DFT results

Q: What does r2SCAN+rVV10 give for a ferroelectric o-phase (Pca21) Hf0.5Zr0.5O2 (001) layer between two grounded O-terminated RuO2 (100) contacts (8 cation planes thick, ordered alloy, rutile RuO2 strained to fit the film, abrupt single-domain model, polarization counted from cubic fluorite, with 1/2 O added for each outermost cation at its top interface) (remark: not checked against measurements; sensitive to spin)?
A: The interface-averaged electron Schottky barrier in the up-polarized state minus that in the down-polarized state is 0.68 eV.

Q: What does r2SCAN+rVV10 give for a short-circuited Mo(110)/Hf0.5Zr0.5O2(001)/Mo(110) capacitor with a polar Pca2_1 film (8 cation planes thick, ordered alloy, bcc Mo strained to fit the film, abrupt single-domain model, polarization counted from cubic fluorite, with Sc in place of all the outermost cations and 1/2 O removed for each outermost cation at its top interface) (remark: not checked against measurements)?
A: The interface-averaged electron Schottky barrier in the up-polarized state minus that in the down-polarized state is -0.87 eV, the Eup − E_down per unit area is -0.58 J/m^2 and the V_top for equally stable P↑ and P↓ states (first order) is 0.67 V.

Q: What does PBEsol on r2SCAN+rVV10 geometries give for a ferroelectric o-phase (Pca21) Hf0.5Zr0.5O2 (001) layer between two grounded Ti-terminated TiN (111) contacts (8 cation planes thick, ordered alloy, rock-salt TiN strained to fit the film, abrupt single-domain model, polarization counted from cubic fluorite, with 1/6 O removed for each outermost cation at its top interface) (remark: not checked against measurements; a band edge is near the Fermi level in r2SCAN+rVV10, so carriers may spill into the film; electrons in the film probably pin an interface's barrier)?
A: The interface-averaged electron Schottky barrier in the up-polarized state minus that in the down-polarized state is -0.04 eV.

Task: estimate the r2SCAN+rVV10 result for a short-circuited Pt(111)/wurtzite AlN(0001)/Pt(111) capacitor (8 cation planes thick, fcc Pt strained to fit the film, abrupt single-domain model, with 1/3 N removed and 1/3 O added for each outermost cation at its top interface) (remark: not checked against measurements; an electrode reconstructed).
Answer: interface-averaged electron Schottky barrier in the up-polarized state minus that in the down-polarized state -0.37 eV, Eup − E_down per unit area 0.27 J/m^2 and V_top for equally stable P↑ and P↓ states (first order) -0.10 V

Q: What does r2SCAN+rVV10 give for a shorted capacitor of polar (Pca21) Hf0.5Zr0.5O2 (001) between W(110) electrodes (8 cation planes thick, ordered alloy, bcc W strained to fit the film, abrupt single-domain model, polarization counted from cubic fluorite, with Mo in place of all the outermost cations and 1 O added for each outermost cation at its top interface) (remark: not checked against measurements; sensitive to spin)?
A: The interface-averaged electron Schottky barrier in the up-polarized state minus that in the down-polarized state is -0.23 eV.

Task: estimate the RPBE on r2SCAN+rVV10 geometries result for a shorted capacitor of polar (Pca21) ZrO2 (001) between Mo(110) electrodes (8 cation planes thick, bcc Mo strained to fit the film, abrupt single-domain model, polarization counted from cubic fluorite, with 1 O removed for each outermost cation at its top interface) (remark: not checked against measurements).
Answer: interface-averaged electron Schottky barrier in the up-polarized state minus that in the down-polarized state -0.39 eV